Simulation summary

Crystal, Case, Method, Remark, Vacuum level step across the film (positive-polarization side minus negative-polarization side) [eV]
a free-standing (101) film of 7 cation layers cut from polar orthorhombic (Pca21) ZrO2, "polar axis c, bare", HSE06 on r2SCAN+rVV10 geometries, not checked against measurements; it may have no barrier to the lower form; only metastable, -1.56
"substrate-free Hf0.5Zr0.5O2 film with a thickness of 6 cation layers, cut parallel to the (001) plane of the polar Pca21 crystal", "polar axis c, Hf and Zr in alternate planes, with 2 × (OH⁻ added on the positive face and H⁺ added on the negative face) per 26 Å² cell, faces named by its polarization as cut", PBEsol on r2SCAN+rVV10 geometries, "not checked against measurements; the film left that phase as it relaxed, and what it became depends on the search; sensitive to the arrangement of H", 0.00